Simulation summary

Formula & Symmetry & System & Theory & Remark & Result & expt. \\
\hline
PtNi2Cu4 & R3m & -1% uniaxial strain along [0001] & EAM (force field) & - & strain energy 0.818 meV/atom; longitudinal stress in uniaxial tension (+) or compression (−) -2.217 GPa & - \\
NbSi2C3 & P3m1 & -1.2% biaxial strain in the (11-20) plane & MS2 & - & electronic DOS in a window of about ±0.4 eV centered on the Fermi energy 0.278 states/eV per atom & - \\
indium gallium aluminum nitride (InGa₃AlN₅) & #44 & - & DFT (PBEsol) & - & computed VBM–CBM gap 1.11 eV & - \\
Mn-Fe-Co compound MnFeCo & #107 & -2% uniaxial strain parallel to [110] & vdW-DF-cx & doubtful & magnetic moment 0.29 Bohr magnetons per atom & - \\
iron iodide (FeI₂) & - & ultrathin sheet & DFT (PBEsol) & - & electronic DOS in a window of about ±0.2 eV centered on the Fermi energy 1.131 states/eV per atom; electron spin polarization in an energy window around EF -97.53 %; highest spin magnetic moment among all atomic sites 3.358 μB & - \\
SrAl₂B₂Se₇ & #155 & - & PW91 & doubtful & direction-averaged hole mass mh (harmonic mean) 4.456 mₑ & - \\
TaNb₃C₂N₂ & #25 & (001) in-plane biaxial strain of +0.5% & DFT (PBEsol) & - & V/N 11.0 Å3/atom & - \\
barium strontium titanium oxide (BaSrTi₂O₆) & #107 & uniaxial ε_[100] = +4.5%, ε⊥ = 0 & DFT (PBEsol) & doubtful & direction-averaged hole mass mh (harmonic mean) 1.192 mₑ & - \\
Co-Pd-Ni compound Co₃Pd₂Ni₃ & #6 & (001) in-plane biaxial strain of +2% & r²SCAN+rVV10 & - & computed VBM–CBM gap 0.00 eV & - \\
LuAgV4O12 & P-1 & -1% biaxial strain in the (001) plane & DFT (PBEsol) & - & unit-cell parameter a 5.509 Å; b 7.025 Å; lattice constant c 7.176 Å; crystal density 4.340 g cm⁻³; nearest-neighbor distance averaged over all atoms 1.759 Å; shortest bond length from O to its first coordination sphere 1.617 Å & - \\
L12 Ni₃Mn & - & (111) in-plane biaxial strain of -1% & DFT (PBEsol) & - & computed VBM–CBM gap 0.00 eV & unstrained Ni3Mn (ordered fcc, Pm-3m): band gap = 0 eV (metallic, no gap) \\
tin copper hafnium oxide (SnCu₃Hf₄O₁₂) & #204 & - & DFT-LDA & - & highest spin magnetic moment among all atomic sites 0.538 μB & - \\